Simulation summary

crystal & case & theory & remark & result \\
\hline
bare W(110) & reaction SiH(NMe2)3 → Si(NMe2)3* + H* (SiH(NMe2)3 = tris(dimethylamino)silane), 1.13 nm² cell, gas at 10 Pa & transition-state theory on rev-vdW-DF2//r2SCAN+rVV10 & this method missed its lab check on sticking probabilities; an upper limit; no saddle was found & log10 of the reaction probability at 250 °C 0.0 \\
m-ZrO$_2$($\bar{1}$11) hydroxylated with 4.5 bridging OH nm⁻² & reaction O-H* + HfCl4 → O-HfCl3* + HCl at a full inhibitor layer of trimethoxy(propyl)silane (bound by Si(nPr)(OMe)3 + H* → SiC5H13O2* + CH4O; 2.3 per nm²), less one molecule per cell,, 1.33 nm² slab cell, gas phase at 10 Pa & transition-state theory on rev-vdW-DF2//r2SCAN+rVV10 & not checked against measurements; no saddle was found; the products lie above the transition state; with estimated vibrations & log10 of the reaction probability at 250 °C 0.0 \\
TiI3 + CH3I abstraction channel of the gas-phase TiI4 + CH3 reaction & - & transition-state theory with Eckart tunneling on ωB97M-V//ωB97X-D3(BJ) & not checked against measurements & log10 per-collision reaction probability (HPL, 100 °C) -7.1; log10 per-collision reaction probability (HPL, 200 °C) -6.4; log10 per-collision reaction probability (HPL, 300 °C) -5.9; log10 per-collision reaction probability (HPL, 400 °C) -5.5 \\
gas-phase silylation MoH2Cp2 + Si2H6 → MoH(SiH3)Cp2 + SiH4 & - & transition-state theory with Eckart tunneling on ωB97M-V//ωB97X-D3(BJ) & not checked against measurements; a lower saddle may exist & log10 per-collision reaction probability (HPL, 100 °C) -31.2; log10 per-collision reaction probability (HPL, 200 °C) -25.7; log10 per-collision reaction probability (HPL, 300 °C) -22.0; log10 per-collision reaction probability (HPL, 400 °C) -19.5 \\
the gas-phase ligand exchange NiCp2 + AlH3 → NiHCp + AlH2Cp & - & transition-state theory with Eckart tunneling on ωB97M-V//ωB97X-D3(BJ) & not checked against measurements; in ωB97M-V at 300 °C it's limited by the products' separation, so only an upper bound; overstated, as the saddle lies below the reactants & log10 per-collision reaction probability (HPL, 100 °C) -8.8; log10 per-collision reaction probability (HPL, 200 °C) -6.4; log10 per-collision reaction probability (HPL, 300 °C) -4.8; log10 per-collision reaction probability (HPL, 400 °C) -4.1 \\
RuCl3 + SiH3Cl abstraction channel of the gas-phase RuCl4 + SiH3 reaction & - & transition-state theory with Eckart tunneling on ωB97M-V//ωB97X-D3(BJ) & not checked against measurements; in ωB97M-V at 300 °C it's limited by collisions, so only an upper bound; a ground state's spin is unsure; needs a change of spin, so may be far slower; overstated, as the saddle lies below the reactants & log10 of the reaction probability per collision (100 °C, quartet path, high-pressure limit) 0.0; log10 of the reaction probability per collision (200 °C, quartet path, high-pressure limit) 0.0; log10 of the reaction probability per collision (300 °C, quartet path, high-pressure limit) 0.0; log10 of the reaction probability per collision (400 °C, quartet path, high-pressure limit) 0.0 \\
gas-phase reaction HfCpCl3 + HOSiH2OSiH2OH → Hf(OSiH2OSiH2OH)Cl3 + CpH & path: direct proton transfer from the second OH; second reactant: a molecular model of a pair of neighbouring silanols; surface modeled: silica & transition-state theory with Eckart tunneling on ωB97M-V//ωB97X-D3(BJ) & not checked against measurements & log10 per-collision reaction probability (HPL, 100 °C) -11.3; log10 per-collision reaction probability (HPL, 200 °C) -10.7; log10 per-collision reaction probability (HPL, 300 °C) -10.3; log10 per-collision reaction probability (HPL, 400 °C) -10.0 \\
bare TiN(100) & reaction Mo(PhEt)2 → C16H19Mo* + H* (by C-H scission, on the surface's metal atoms; Mo(PhEt)2 = bis(ethylbenzene)molybdenum) at a full inhibitor layer of pyridine (bound by pyridine → C5H4N* + ½ H2; 4.5 per nm²), less one molecule per cell,, 1.78 nm² cell, gas at 10 Pa & transition-state theory on r2SCAN+rVV10 & not checked against measurements; a structure isn't fully relaxed; an unconfirmed saddle; with estimated vibrations & log10 of the reaction probability at 250 °C -19.2 \\
amorphous Al2O3 with 7.2 OH per nm² & reaction [C4H9O3P]H* + Hf(NMe2)4 → [C4H9O3P]Hf(NMe2)3* + HNMe2 (Hf(NMe2)4 = tetrakis(dimethylamido)hafnium) at a full inhibitor layer of butylphosphonic acid (bound by BuPO3H2 + OH* → PC4H10O3* + H2O; 5.4 per nm²), less one molecule per cell,, 1.11 nm² cell, gas at 10 Pa & transition-state theory on ωB97M-V//r2SCAN+rVV10 & not checked against measurements; an upper limit; one patch of a glass that a learned potential made; the reference layer relaxed to a lower form; the slab has a lower form; with estimated vibrations & log10 of the reaction probability at 250 °C 0.0 \\
gas-phase reaction Ru(C2H5)Cp(CO)2 + cyclo[NHSiH2NHSiH2] → Ru(NHSiH2NHSiH2CH2CH3)Cp(CO)2 & second reactant: a molecular model of a silazane ring of two Si; surface modeled: silicon nitride & transition-state theory with Eckart tunneling on ωB97M-V//ωB97X-D3(BJ) & not checked against measurements; a structure keeps a stray imaginary mode & log10 per-collision reaction probability (HPL, 100 °C) -36.6; log10 per-collision reaction probability (HPL, 200 °C) -30.2; log10 per-collision reaction probability (HPL, 300 °C) -26.1; log10 per-collision reaction probability (HPL, 400 °C) -23.2 \\
amorphous SiO$_2$ with 4.1 OH nm⁻² after the reaction O-H* + MoO$_2$Br$_2$ → O-MoO$_2$Br* + HBr & reaction MoO2Br* + H2 → MoHO2* + HBr, 1.45 nm² slab cell, gas phase at 10 Pa & transition-state theory on ωB97M-V//r2SCAN+rVV10 & not checked against measurements; no saddle was found; one patch of a glass that a learned potential made; the reference surface relaxed to a lower form; the slab has a lower form & log10 of the reaction probability at 250 °C -13.0 \\
gas-phase silylation Cu(iPr-amd) + SiH4 → Cu(SiH3) + HiPr-amd & HiPr-amd: N,N'-diisopropylacetamidine, iPr-amd: N,N'-diisopropylacetamidinate & transition-state theory with Eckart tunneling on ωB97M-V//ωB97X-D3(BJ) & not checked against measurements; the pair may be trapped as a complex & log10 per-collision reaction probability (HPL, 100 °C) -4.8; log10 per-collision reaction probability (HPL, 200 °C) -4.7; log10 per-collision reaction probability (HPL, 300 °C) -4.7; log10 per-collision reaction probability (HPL, 400 °C) -4.6 \\
reaction Nb(CH$_3$O)$_5$(g) + Si$_2$H$_6$(g) → Nb(CH$_3$O)$_4$(SiH$_3$)(g) + SiH$_3$OCH$_3$(g) & - & transition-state theory with Eckart tunneling on ωB97M-V//ωB97X-D3(BJ) & not checked against measurements & log10 per-collision reaction probability (HPL, 100 °C) -17.4; log10 per-collision reaction probability (HPL, 200 °C) -15.1; log10 per-collision reaction probability (HPL, 300 °C) -13.6; log10 per-collision reaction probability (HPL, 400 °C) -12.5 \\
gas-phase reaction Si(CH3)3(OCH3) + Si(OH)(OSiH3)3 → Si(CH3)3(OSi(OSiH3)3) + CH3OH & second reactant: a molecular model of a lone silanol; surface modeled: silica & transition-state theory with Eckart tunneling on ωB97M-V//ωB97X-D3(BJ) & not checked against measurements & log10 per-collision reaction probability (HPL, 100 °C) -20.8; log10 per-collision reaction probability (HPL, 200 °C) -18.1; log10 per-collision reaction probability (HPL, 300 °C) -16.4; log10 per-collision reaction probability (HPL, 400 °C) -15.2 \\
gas-phase reaction Hf(CH3)2Cp2 + SiH(OSiH3)3 → HfH(CH3)2Cp + Si(OSiH3)3(cyclo[CHCHCHCHCH]) & second reactant: a molecular model of a hydride; surface modeled: silica & transition-state theory with Eckart tunneling on ωB97M-V//ωB97X-D3(BJ) & not checked against measurements; another of the model's groups binds in the highest saddle, which may lie too low & log10 per-collision reaction probability (HPL, 100 °C) -30.6; log10 per-collision reaction probability (HPL, 200 °C) -25.7; log10 per-collision reaction probability (HPL, 300 °C) -22.5; log10 per-collision reaction probability (HPL, 400 °C) -20.2 \\
amorphous MoO3 with 4.1 OH per nm² (a model of molybdenum's native oxide) & reaction O-H* + Hf(NEtMe)4 → O-Hf(NEtMe)3* + HNEtMe (Hf(NEtMe)4 = tetrakis(ethylmethylamido)hafnium), 1.46 nm² cell, gas at 10 Pa & transition-state theory on r2SCAN+rVV10 & this method missed its lab check on sticking probabilities; an upper limit; no saddle was found; one patch of a glass that a learned potential made & log10 of the reaction probability at 250 °C 0.0 \\
the gas-phase reaction Si(CH3)3(N(CH3)2) + SiH(OSiH3)3 → SiH(CH3)3 + Si(OSiH3)3(N(CH3)2) & second reactant: a molecular model of a hydride; surface modeled: silica & transition-state theory with Eckart tunneling on ωB97M-V//ωB97X-D3(BJ) & not checked against measurements & log10 per-collision reaction probability (HPL, 100 °C) -22.4; log10 per-collision reaction probability (HPL, 200 °C) -19.4; log10 per-collision reaction probability (HPL, 300 °C) -17.4; log10 per-collision reaction probability (HPL, 400 °C) -16.0 \\
the gas-phase oxidative addition Rh(hfac)(CO)2 + H2 → RhH2(hfac)(CO)2 & hfac: hexafluoroacetylacetonate & transition-state theory with Eckart tunneling on ωB97M-V//ωB97X-D3(BJ) & this method missed its lab check on rates; may be far slower at low pressure & log10 per-collision reaction probability (HPL, 100 °C) -14.6; log10 per-collision reaction probability (HPL, 200 °C) -12.1; log10 per-collision reaction probability (HPL, 300 °C) -10.5; log10 per-collision reaction probability (HPL, 400 °C) -9.3 \\
the gas-phase silylation Ir(C2H4)2Cp + SiH4 → Ir(C2H4)2(SiH3) + CpH & - & transition-state theory with Eckart tunneling on ωB97M-V//ωB97X-D3(BJ) & not checked against measurements & log10 per-collision reaction probability (HPL, 100 °C) -21.8; log10 per-collision reaction probability (HPL, 200 °C) -18.0; log10 per-collision reaction probability (HPL, 300 °C) -15.5; log10 per-collision reaction probability (HPL, 400 °C) -13.7 \\
the gas-phase silylation Al(CH3)2Cl + Si2H6 → Al(SiH3)(CH3)2 + SiH3Cl & - & transition-state theory with Eckart tunneling on ωB97M-V//ωB97X-D3(BJ) & not checked against measurements & log10 per-collision reaction probability (HPL, 100 °C) -25.5; log10 per-collision reaction probability (HPL, 200 °C) -21.2; log10 per-collision reaction probability (HPL, 300 °C) -18.4; log10 per-collision reaction probability (HPL, 400 °C) -16.4 \\
metathesis reaction SiH(CH3)3 + AlCl3 → SiHCl(CH3)2 + Al(CH3)Cl2 in the gas phase & - & transition-state theory with Eckart tunneling on ωB97M-V//ωB97X-D3(BJ) & not checked against measurements & log10 per-collision reaction probability (HPL, 100 °C) -20.0; log10 per-collision reaction probability (HPL, 200 °C) -16.9; log10 per-collision reaction probability (HPL, 300 °C) -14.9; log10 per-collision reaction probability (HPL, 400 °C) -13.5 \\
gas-phase reaction Hf(N(CH3)2)3Cp + cyclo[OSiH2OSiH2] → Hf(OSiH2OSiH2N(CH3)2)(N(CH3)2)2Cp & second reactant: a molecular model of a siloxane ring of two Si; surface modeled: silica & transition-state theory with Eckart tunneling on ωB97M-V//ωB97X-D3(BJ) & not checked against measurements; in ωB97M-V at 300 °C it's limited by collisions, so only an upper bound; overstated, as the saddle lies below the reactants & log10 per-collision reaction probability (HPL, 100 °C) 0.0; log10 per-collision reaction probability (HPL, 200 °C) 0.0; log10 per-collision reaction probability (HPL, 300 °C) 0.0; log10 per-collision reaction probability (HPL, 400 °C) 0.0 \\
bare Ru(0001) & reaction Hf(NO3)4 → HfN4O12* (with its ring open) at a full inhibitor layer of (dimethylamino)trimethylsilane (bound by SiMe3(NMe2) → SiC5H14N* + ½ H2; 1.9 per nm²), less one molecule per cell,, 1.57 nm² cell, gas at 10 Pa & transition-state theory on rev-vdW-DF2//r2SCAN+rVV10 & not checked against measurements; an upper limit; with estimated vibrations & log10 of the reaction probability at 250 °C 0.0 \\
gas-phase abstraction Mo(PhEt)2 + H → Mo(cyclo[C(CHCH3)CHCHCHCHCH])(PhEt) + H2 & PhEt: ethylbenzene & transition-state theory with Eckart tunneling on ωB97M-V//ωB97X-D3(BJ) & not checked against measurements & log10 per-collision reaction probability (HPL, 100 °C) -5.1; log10 per-collision reaction probability (HPL, 200 °C) -4.4; log10 per-collision reaction probability (HPL, 300 °C) -4.0; log10 per-collision reaction probability (HPL, 400 °C) -3.6 \\